Simulation summary

ordered Sn<sub>0.5</sub>Ge<sub>0.25</sub>Si<sub>0.25</sub>O<sub>2</sub> in Cmm2 by PBE+D3(BJ) => electron effective mass m* 0.20 m₀